With HSE06, we obtain for the Si–Cu complex (Si_Hf–Cuᵢ) in monoclinic HfO₂ (charge +2, spin 1/2, about C1 symmetry, nucleus: Si with 5 O at 1.65 to 1.84 Å and 1 Cu at 2.52 Å, part of the defect, 2.52 Å from the atom with the most spin) an integrated spin magnetization in the atom's Voronoi volume of -0.004 electrons, an integrated s spin density inside the atomic PAW sphere of -0.001 electrons, a site-projected net spin of p character (PAW sphere) of -0.002 electrons and a d-orbital spin population in the atom's PAW sphere of -0.001 electrons.
Calculations on Ag replacing Si in 3C-SiC (#216) (3C polytype, charge +1, spin 1, about C3v symmetry, nucleus: Si with 4 C at 1.88 to 1.89 Å, 1.88 Å from the atom with the most spin, mean of 3 alike) with PBEsol on HSE06 geometries yield an integrated spin magnetization in the atom's Voronoi volume of 0.005 electrons.